Computed values

Ag3NSeO3 [R3c] | GW (G0W0@r2SCAN) | theoretical minimum direct band gap: 2.25 eV | Z_VBM: 0.76 | spectral weight of the quasiparticle peak at the CBM: 0.79 | theoretical band gap with SOC: 2.08 eV | theoretical direct band gap with SOC: 2.17 eV
Mg6Pd5Zn [Immm] | r2SCAN | formation energy per atom: -0.62 eV per atom
Fe3Co3Ga2 [Pmmm] | r2SCAN | electric field gradient (EFG) V_zz at gallium nuclei: 2.85 ×10²¹ V/m² | EFG asymmetry parameter η at the Ga site: 0.10 | absolute value of the nuclear quadrupole coupling constant of gallium: 11.8 MHz | highest NQR transition frequency for Ga: 5.89 MHz
Hf3Ni7Si4 [C2/m] | r2SCAN | theoretical band gap with SOC: 0.00 eV